Calculated properties

At the r²SCAN level, Mn6C2O (#65) shows a theoretical density of 6.061 g/cc, an average nearest-neighbor distance ⟨dNN⟩ of 1.972 Å, a unit cell dimension a of 6.517 Å, a cell parameter along the b axis of 7.034 Å and a length of lattice vector c of 8.836 Å.
According to r²SCAN, SrPdAs (#187) has a theoretical density of 6.263 g/cc, an average nearest-neighbor distance ⟨dNN⟩ of 2.764 Å, a unit cell dimension a of 4.290 Å, a length of lattice vector c of 4.474 Å and a ⟨dNN⟩ (Sr site, 12-fold coordination) of 3.338 Å.
According to HSE06, Na6PNbS8 (#115) has a theoretical density of 1.332 g/cc, an average nearest-neighbor distance ⟨dNN⟩ of 2.394 Å, a unit cell dimension a of 9.704 Å, a length of lattice vector c of 6.863 Å and a mean first-shell distance at the Na site of 2.964 Å.
At the HSE06 level, Ca2AlNbO6 (#225) shows a theoretical density of 4.382 g/cc, an average nearest-neighbor distance ⟨dNN⟩ of 2.050 Å, a unit cell dimension a of 7.656 Å and a ⟨dNN⟩ (Ca site, 12-fold coordination) of 2.707 Å.
At the r²SCAN level, NbPtSi (#74) shows a theoretical density of 11.69 g/cc, an average nearest-neighbor distance ⟨dNN⟩ of 2.603 Å, a unit cell dimension a of 5.046 Å, a cell parameter along the b axis of 5.172 Å, a length of lattice vector c of 6.883 Å and a ⟨dNN⟩ (Pt site, 6-fold coordination) of 2.525 Å.
According to GGA-PBEsol, Ti8Re (I4/mmm) has a theoretical density of 6.476 g/cc, an average nearest-neighbor distance ⟨dNN⟩ of 2.689 Å, a unit cell dimension a of 9.710 Å, a length of lattice vector c of 3.096 Å and a mean first-shell distance at the Ti site of 2.883 Å.
According to r²SCAN, TaAu3 (#59) has a theoretical density of 18.58 g/cc, an average nearest-neighbor distance ⟨dNN⟩ of 2.787 Å, a unit cell dimension a of 4.715 Å, a cell parameter along the b axis of 6.096 Å, a length of lattice vector c of 4.800 Å and a ⟨dNN⟩ (Ta site, 12-fold coordination) of 2.896 Å.
According to r²SCAN, NbCrMo6 (#123) has a theoretical density of 9.682 g/cc, an average nearest-neighbor distance ⟨dNN⟩ of 2.706 Å, a unit cell dimension a of 4.432 Å, a length of lattice vector c of 6.291 Å and a ⟨dNN⟩ (Cr site, 8-fold coordination) of 2.694 Å.
According to GGA-PBEsol, Li8Sn (#139) has a theoretical density of 1.689 g/cc, an average nearest-neighbor distance ⟨dNN⟩ of 2.763 Å, a unit cell dimension a of 8.641 Å, a length of lattice vector c of 4.589 Å and a ⟨dNN⟩ (Sn site, 12-fold coordination) of 2.928 Å.
At the r²SCAN level, Nb6FeBi2 (P-62m) shows a theoretical density of 10.05 g/cc, an average nearest-neighbor distance ⟨dNN⟩ of 2.705 Å, a unit cell dimension a of 7.524 Å, a length of lattice vector c of 3.474 Å and a mean first-shell distance at the Nb site of 3.026 Å.
At the r²SCAN level, Nb2ZrTaW4Si4 (#38) shows a theoretical density of 11.65 g/cc, an average nearest-neighbor distance ⟨dNN⟩ of 2.571 Å, a unit cell dimension a of 8.703 Å, a cell parameter along the b axis of 5.053 Å, a length of lattice vector c of 8.466 Å and a ⟨dNN⟩ (Nb site, 15-fold coordination) of 2.984 Å.
At the r²SCAN level, Hf6CuTeSe (#174) shows a theoretical density of 12.52 g/cc, an average nearest-neighbor distance ⟨dNN⟩ of 2.739 Å, a unit cell dimension a of 7.450 Å, a length of lattice vector c of 3.701 Å and a mean first-shell distance at the Hf site of 3.069 Å.